First-principles data

CdSbO2Cl [P21/m], (010) surface, 10.0 Å film | PBEsol | calculated E_gap: 2.63 eV
La2Mg [No. 63], (001) surface plane, 11.4 Å film | r2SCAN+SOC (remark: doubtful: the cells may differ in a second way, such as a distortion that only some of them made, so their differences needn't come from the stated change) | WF: 3.16 eV
Hf5Si3 [No. 193] | r2SCAN+rVV10 | D(E) averaged from about 0.4 eV below to about 0.4 eV above EF: 0.453 states/eV per atom
In3Ir2Ti3 [No. 189], (10-10) surface plane, 19.0 Å film | HSE06 | D(E) averaged from about 0.2 eV below to about 0.2 eV above EF: 0.341 states/eV per atom
Pb3Se2SnTe2 [No. 160] | r2SCAN | calculated largest gap near EF: 0.634 eV | calculated occupied-unoccupied gap: 0.634 eV
ordered In0.75Ga0.25Se0.75S0.25 [No. 6], free-standing 2D crystal, 1 layer | r2SCAN+D4 | calculated E_gap: 2.04 eV
ordered Cd0.25Zn0.75Se0.5Te0.5 [No. 156] | PBEsol (remark: without LO-TO splitting) | ω_max(Γ): 222 cm-1
BRh6Ti2 [No. 225], (111) surface plane, 4.5 Å film | HISS (remark: doubtful: it includes the strain energy of another functional's geometry) | surface formation energy: 2.47 J/m^2
MoO6Sc2 [No. 136], (001) surface plane, 4.6 Å film | r2SCAN | ionization potential: 4.65 eV
AgSTl [No. 62], (010) surface plane, 8.7 Å film | LDA (remark: doubtful: it includes the strain energy of another functional's geometry) | surface formation energy: 0.52 J/m^2
At3La [No. 63] | r2SCAN+D4 | formation energy: -1.81 eV atom⁻¹
CaRh2Y [No. 123], (110) surface plane, 9.5 Å film | PBEsol | D(E) averaged from about 0.2 eV below to about 0.2 eV above EF: 0.675 states/eV per atom
O7Si2SrTi [No. 63] | HSE06 | unit-cell parameter a: 5.354 Å | lattice constant b: 14.56 Å | c lattice constant: 7.080 Å
Au5ScY4 [No. 123], (110) surface plane, 9.9 Å film | PBEsol | surface formation energy: 1.12 J/m^2
LaScGeO5 [C2/c], Ba substituting for La, 1 in 4 | TASK | total spin magnetic moment of the cell: 1 μ_B | largest local magnetic moment (spin contribution): 0.726 μ_B
H2O4U [No. 64], neutral U vacancy, 56-atom cell | r2SCAN | average nearest-neighbor outward relaxation at the defect site: -1.224 Å | greatest distance moved by any host atom: 1.418 Å